DFT results

PdRhSbSnSr (#129); r2SCAN meta-GGA; density of electronic states at ε_F 0.65 per eV per atom
Ga₁₂PdPr₂ (#125); r2SCAN meta-GGA; density of electronic states at ε_F 0.25 per eV per atom
Cd₂RhSr (#63); r2SCAN meta-GGA; density of electronic states at ε_F 0.47 per eV per atom
AsLaPt (#194); r2SCAN meta-GGA; density of electronic states at ε_F 0.21 per eV per atom
Ca3AuGa3 (C2/m); r2SCAN meta-GGA; density of electronic states at ε_F 0.67 per eV per atom
TiV2Sn (Ama2); r2SCAN meta-GGA; density of electronic states at ε_F 0.76 per eV per atom
DyAl (Pbcm); r2SCAN meta-GGA; density of electronic states at ε_F 0.54 per eV per atom
P₂Ru₂Sm (#139); r2SCAN meta-GGA; density of electronic states at ε_F 0.41 per eV per atom
Ir₄MgYZr₂ (#166); r2SCAN meta-GGA; density of electronic states at ε_F 0.39 per eV per atom
Hf₃InTi₂ (#65); r2SCAN meta-GGA; density of electronic states at ε_F 0.66 per eV per atom
Fe2Ge (P-62m); r2SCAN meta-GGA; density of electronic states at ε_F 0.40 per eV per atom
Y8Si5As (I-4); r2SCAN meta-GGA; density of electronic states at ε_F 0.76 per eV per atom
Ga₁₃Sn₃ (#38); r2SCAN meta-GGA; density of electronic states at ε_F 0.39 per eV per atom
Au₃In (#59); r2SCAN meta-GGA; density of electronic states at ε_F 0.31 per eV per atom
CaLa₄Y₁₅ (#123); r2SCAN meta-GGA; density of electronic states at ε_F 0.92 per eV per atom
LaRhSn₂ (#63); r2SCAN meta-GGA; density of electronic states at ε_F 0.45 per eV per atom
Cu₂HfPd₆ (#12); r2SCAN meta-GGA; density of electronic states at ε_F 0.33 per eV per atom
Al₅Cu₄Fe (#123); r2SCAN meta-GGA; density of electronic states at ε_F 0.20 per eV per atom
TiS (I41md); r2SCAN meta-GGA; density of electronic states at ε_F 0.051 per eV per atom
ZrVFe (Imma); r2SCAN meta-GGA; density of electronic states at ε_F 0.69 per eV per atom
CaIn₆Sn₂ (#164); r2SCAN meta-GGA; density of electronic states at ε_F 0.42 per eV per atom
La4Ni3Ru (Pmm2); r2SCAN meta-GGA; density of electronic states at ε_F 0.72 per eV per atom
La₆PS₂Te₃ (#12); r²SCAN+rVV10; density of electronic states at ε_F 0.38 per eV per atom
half-Heusler AuLiSb; r2SCAN meta-GGA; density of electronic states at ε_F 0.40 per eV per atom